- CdAu [R-3m], (11-20) facet, 7.5 Å thin film: optB88-vdW (remark: doubtful: it includes the strain energy of another functional's geometry) γ_surf 0.80 J m-2
- AlGa3N4 [P3m1], (11-20) facet, 4.7 Å thin film: LDA (remark: doubtful: it includes the strain energy of another functional's geometry) γ_surf 2.25 J m-2
- Na2HF [P4/mmm], (110) facet, 4.7 Å thin film: SevenNet-l3i5+D3(BJ) (machine-learned potential) γ_surf 0.39 J m-2
- Al2CO [P-6m2], (11-20) surface, 5.2 Å film: GGA-PBE γ_surf 1.26 J m-2
- PtCuAl4 [R-3m], (11-20) surface, 6.2 Å film: r²SCAN γ_surf 1.48 J m-2
- W [Im-3m], (111) surface, 4.6 Å film: MACE-MPA-0 (machine-learned potential) γ_surf 3.85 J m-2 [experiment: W (Im-3m): mean surface energy = 2.9 J/m² (crystal-vapour)]
- AgAu [P-6m2], (11-20) facet, 8.7 Å thin film: PBEsol+D3(BJ) (remark: doubtful: it includes the strain energy of another functional's geometry) γ_surf 1.87 J m-2
- Pb2SnS3 [P21/m], (010) surface, 4.2 Å film: TPSS (remark: doubtful: it includes the strain energy of another functional's geometry) γ_surf 0.16 J m-2
- Ta2NbGe6 [C222], (001) surface, 20.4 Å film: r²SCAN (remark: doubtful: it includes the strain energy of another functional's geometry) γ_surf 1.90 J m-2
- AlGaN2 [R-3m], (11-20) facet, 5.9 Å thin film: GGA-PBE γ_surf 2.12 J m-2
- trimagnesium diphosphide [P-3m1], (11-20) facet, 6.2 Å thin film: MACE-MPA-0 (machine-learned potential) γ_surf 0.83 J m-2
- Pd3Fe [Pmmn], (100) surface, 6.7 Å film: GGA-PBE γ_surf 1.45 J m-2
- RhLaGe3 [I4mm], (100) facet, 8.8 Å thin film: r2SCAN+rVV10 (remark: doubtful: it includes the strain energy of another functional's geometry) γ_surf 1.25 J m-2
- Co2PtSi6 [Immm], (001) facet, 11.4 Å thin film: PET-OMat-S (machine-learned potential) γ_surf 1.63 J m-2
- Na2K3Cl5 [Immm], (010) facet, 9.1 Å thin film: LDA (remark: doubtful: it includes the strain energy of another functional's geometry) γ_surf 0.20 J m-2
- Hg5SSe2Te2 [R3m], (11-20) surface, 4.4 Å film: GGA-PBE (remark: doubtful: it includes the strain energy of another functional's geometry) γ_surf 0.05 J m-2